DFT results

- PH3 adsorbate on a clean TaC(100) substrate, coverage 0.78 per nm², intact: RPBE shortest P(adsorbate)-Ta(surface) bond length 2.67 Å